LaAuAl (space group P-6m2, hexagonal)
functional: SevenNet-0 (machine-learned potential)
C44: 20.31 GPa
Poisson's ratio (Voigt–Reuss–Hill average): 0.377
polycrystalline P-wave velocity: 3.163 km s⁻¹
polycrystalline transverse sound velocity: 1.405 km s⁻¹
Debye temperature from elastic constants: 162.6 K

RbAlAsH (space group P63mc), on the lattice of RbAlPH
functional: PET-OMAD-S (machine-learned potential)
C44: 27.24 GPa
Poisson's ratio (Voigt–Reuss–Hill average): 0.271
polycrystalline P-wave velocity: 4.702 km s⁻¹
polycrystalline transverse sound velocity: 2.634 km s⁻¹
Debye temperature from elastic constants: 315.1 K

Ru<sub>2</sub>Cu<sub>3</sub> (space group R-3m, rhombohedral)
functional: PET-OMat-S (machine-learned potential)
C44: 64.50 GPa
Poisson's ratio (Voigt–Reuss–Hill average): 0.311
polycrystalline P-wave velocity: 5.279 km s⁻¹
polycrystalline transverse sound velocity: 2.766 km s⁻¹
Debye temperature from elastic constants: 392.5 K

GeP (germanium monophosphide) (space group P-3m1, trigonal)
functional: r2SCAN+D3(BJ)
remark: doubtful: it relaxed to a cell whose proportions differ from the given one's by over 8%
C44: 15.91 GPa
Poisson's ratio (Voigt–Reuss–Hill average): 0.193

Ti<sub>3</sub>Ag<sub>3</sub>Ni<sub>2</sub> (space group R-3m, rhombohedral)
functional: SevenNet-l3i5 (machine-learned potential)
C44: 31.72 GPa
Poisson's ratio (Voigt–Reuss–Hill average): 0.377
polycrystalline P-wave velocity: 4.696 km s⁻¹
polycrystalline transverse sound velocity: 2.084 km s⁻¹
Debye temperature from elastic constants: 279.2 K

RbNa<sub>2</sub>AgO<sub>2</sub> (space group I4/mmm, tetragonal)
functional: MACE-MPA-0 (machine-learned potential)
C44: 2.43 GPa
Poisson's ratio (Voigt–Reuss–Hill average): 0.376

VNb<sub>2</sub>TiN<sub>4</sub> (space group P3m1, trigonal)
functional: MACE-MPA-0 (machine-learned potential)
C44: 115.8 GPa
Poisson's ratio (Voigt–Reuss–Hill average): 0.304
polycrystalline P-wave velocity: 8.729 km s⁻¹
polycrystalline transverse sound velocity: 4.630 km s⁻¹
Debye temperature from elastic constants: 712.5 K

Cd<sub>3</sub>Hg<sub>4</sub>STe<sub>6</sub> (space group R3m, rhombohedral)
functional: PET-OMAD-S (machine-learned potential)
C44: 10.47 GPa
Poisson's ratio (Voigt–Reuss–Hill average): 0.366
polycrystalline P-wave velocity: 2.900 km s⁻¹
polycrystalline transverse sound velocity: 1.333 km s⁻¹
Debye temperature from elastic constants: 139.4 K

YAgCuGa (space group F-43m)
functional: GGA-PBEsol
C44: 5.70 GPa
Poisson's ratio (Voigt–Reuss–Hill average): 0.458
polycrystalline P-wave velocity: 3.718 km s⁻¹

ordered Hg<sub>0.5</sub>Zn<sub>0.5</sub>S<sub>0.25</sub>Te<sub>0.75</sub> (space group R3m, rhombohedral)
functional: PET-OMAD-S (machine-learned potential)
C44: 14.68 GPa
Poisson's ratio (Voigt–Reuss–Hill average): 0.354
polycrystalline P-wave velocity: 3.112 km s⁻¹
polycrystalline transverse sound velocity: 1.478 km s⁻¹
Debye temperature from elastic constants: 161.2 K

Pt<sub>5</sub>Ni<sub>4</sub>Co (space group P4/mmm, tetragonal)
functional: EAM (force field)
C44: 88.82 GPa
Poisson's ratio (Voigt–Reuss–Hill average): 0.377
polycrystalline P-wave velocity: 4.221 km s⁻¹
polycrystalline transverse sound velocity: 1.878 km s⁻¹
Debye temperature from elastic constants: 270.7 K

FeCr<sub>2</sub>SnO<sub>6</sub> (space group R3, rhombohedral)
functional: SevenNet-0 (machine-learned potential)
C44: 57.48 GPa
Poisson's ratio (Voigt–Reuss–Hill average): 0.357
polycrystalline P-wave velocity: 6.654 km s⁻¹
polycrystalline transverse sound velocity: 3.141 km s⁻¹
Debye temperature from elastic constants: 470.1 K

C15 LaFe<sub>2</sub>
functional: r²SCAN
C44: 37.26 GPa
largest atomic spin magnetic moment: 2.643 Bohr magnetons
Poisson's ratio (Voigt–Reuss–Hill average): 0.361
polycrystalline P-wave velocity: 3.800 km s⁻¹
polycrystalline transverse sound velocity: 1.772 km s⁻¹
Debye temperature from elastic constants: 226.9 K

CrFe6Ge6 (space group P6/mmm)
functional: PET-OMat-S (machine-learned potential)
C44: 72.18 GPa
Poisson's ratio (Voigt–Reuss–Hill average): 0.249
polycrystalline P-wave velocity: 5.420 km s⁻¹
polycrystalline transverse sound velocity: 3.132 km s⁻¹
Debye temperature from elastic constants: 435.9 K

CrCo<sub>4</sub> (space group I4/m, tetragonal)
functional: MEAM (force field)
C44: 75.54 GPa
Poisson's ratio (Voigt–Reuss–Hill average): 0.348
polycrystalline P-wave velocity: 5.706 km s⁻¹
polycrystalline transverse sound velocity: 2.752 km s⁻¹
Debye temperature from elastic constants: 412.6 K

TaGe (space group Fm-3m, cubic)
functional: r²SCAN
C44: 38.43 GPa
Poisson's ratio (Voigt–Reuss–Hill average): 0.304
polycrystalline P-wave velocity: 4.712 km s⁻¹
polycrystalline transverse sound velocity: 2.499 km s⁻¹
Debye temperature from elastic constants: 318.1 K

Mn<sub>2</sub>Co<sub>3</sub>Zn (space group P-3m1, trigonal)
functional: MACE-MPA-0 (machine-learned potential)
C44: 70.64 GPa
Poisson's ratio (Voigt–Reuss–Hill average): 0.283
polycrystalline P-wave velocity: 5.756 km s⁻¹
polycrystalline transverse sound velocity: 3.167 km s⁻¹
Debye temperature from elastic constants: 461.5 K

Zn2GePbAs4 (space group I-42m)
functional: MACE-MPA-0 (machine-learned potential)
C44: 27.76 GPa
Poisson's ratio (Voigt–Reuss–Hill average): 0.330
polycrystalline P-wave velocity: 3.776 km s⁻¹
polycrystalline transverse sound velocity: 1.903 km s⁻¹
Debye temperature from elastic constants: 216.2 K

RbAgF6 (space group R-3)
functional: PET-MAD-S 1.6+D3(BJ) (machine-learned potential)
C44: 4.52 GPa
Poisson's ratio (Voigt–Reuss–Hill average): 0.329
polycrystalline P-wave velocity: 2.926 km s⁻¹
polycrystalline transverse sound velocity: 1.476 km s⁻¹
Debye temperature from elastic constants: 199.3 K

Pt4GeTe5 (space group R-3m)
functional: PET-OMat-S (machine-learned potential)
C44: 59.52 GPa
Poisson's ratio (Voigt–Reuss–Hill average): 0.341
polycrystalline P-wave velocity: 3.479 km s⁻¹
polycrystalline transverse sound velocity: 1.708 km s⁻¹
Debye temperature from elastic constants: 202.2 K

BaGdO<sub>6</sub>I (space group P312, trigonal)
functional: SevenNet-0 (machine-learned potential)
C44: 29.34 GPa
Poisson's ratio (Voigt–Reuss–Hill average): 0.315
polycrystalline P-wave velocity: 4.523 km s⁻¹
polycrystalline transverse sound velocity: 2.351 km s⁻¹
Debye temperature from elastic constants: 301.1 K

CaAuAs (space group P-6m2)
functional: PET-OMAD-S (machine-learned potential)
C44: 19.89 GPa
Poisson's ratio (Voigt–Reuss–Hill average): 0.312
polycrystalline P-wave velocity: 3.650 km s⁻¹
polycrystalline transverse sound velocity: 1.909 km s⁻¹
Debye temperature from elastic constants: 226.4 K

Mg<sub>4</sub>PdCu<sub>3</sub> (space group P4/mmm, tetragonal)
functional: SevenNet-0 (machine-learned potential)
C44: 43.03 GPa
Poisson's ratio (Voigt–Reuss–Hill average): 0.371
polycrystalline P-wave velocity: 4.572 km s⁻¹
polycrystalline transverse sound velocity: 2.071 km s⁻¹
Debye temperature from elastic constants: 277.5 K

LaAuPb (space group P63mc)
functional: GGA-PBEsol
C44: 45.01 GPa
Poisson's ratio (Voigt–Reuss–Hill average): 0.285
polycrystalline P-wave velocity: 3.232 km s⁻¹
polycrystalline transverse sound velocity: 1.773 km s⁻¹
Debye temperature from elastic constants: 197.8 K

Mg<sub>2</sub>GeS<sub>4</sub> (space group P-3m1, trigonal), on the lattice of Mg2SiS4
functional: MACE-MPA-0 (machine-learned potential)
C44: 26.12 GPa
Poisson's ratio (Voigt–Reuss–Hill average): 0.320
polycrystalline P-wave velocity: 5.811 km s⁻¹
polycrystalline transverse sound velocity: 2.992 km s⁻¹
Debye temperature from elastic constants: 365.1 K

V<sub>3</sub>HgN<sub>2</sub> (space group P6<sub>3</sub>/mmc, hexagonal)
functional: SevenNet-0 (machine-learned potential)
C44: 20.08 GPa
Poisson's ratio (Voigt–Reuss–Hill average): 0.444
polycrystalline P-wave velocity: 4.734 km s⁻¹
polycrystalline transverse sound velocity: 1.506 km s⁻¹
Debye temperature from elastic constants: 225.0 K

Hg3BeS4 (space group R3m)
functional: PET-OMAD-S (machine-learned potential)
C44: 18.59 GPa
Poisson's ratio (Voigt–Reuss–Hill average): 0.371
polycrystalline P-wave velocity: 3.500 km s⁻¹
polycrystalline transverse sound velocity: 1.585 km s⁻¹
Debye temperature from elastic constants: 189.2 K

ordered Hf<sub>0.2</sub>Ti<sub>0.8</sub>C (space group R-3m, rhombohedral)
functional: PET-OMat-S (machine-learned potential)
C44: 168.3 GPa
Poisson's ratio (Voigt–Reuss–Hill average): 0.226
polycrystalline P-wave velocity: 8.264 km s⁻¹
polycrystalline transverse sound velocity: 4.920 km s⁻¹
Debye temperature from elastic constants: 736.0 K

CrAu8 (space group I4/mmm)
functional: MACE-MPA-0 (machine-learned potential)
C44: 33.70 GPa
Poisson's ratio (Voigt–Reuss–Hill average): 0.415
polycrystalline P-wave velocity: 3.158 km s⁻¹
polycrystalline transverse sound velocity: 1.202 km s⁻¹
Debye temperature from elastic constants: 155.2 K

CuGa2PS2 (space group I-4m2)
functional: PET-MAD-S 1.6 (machine-learned potential)
C44: 50.30 GPa
Poisson's ratio (Voigt–Reuss–Hill average): 0.288
polycrystalline P-wave velocity: 5.445 km s⁻¹
polycrystalline transverse sound velocity: 2.970 km s⁻¹
Debye temperature from elastic constants: 368.2 K

W<sub>5</sub>As<sub>4</sub> (space group I4/m, tetragonal)
functional: PET-OMAD-S (machine-learned potential)
C44: 103.4 GPa
Poisson's ratio (Voigt–Reuss–Hill average): 0.276
polycrystalline P-wave velocity: 4.706 km s⁻¹
polycrystalline transverse sound velocity: 2.617 km s⁻¹
Debye temperature from elastic constants: 339.8 K

LiNaAl2Se4 (space group I-42m)
functional: PET-MAD-S 1.6 (machine-learned potential)
C44: 9.81 GPa
Poisson's ratio (Voigt–Reuss–Hill average): 0.339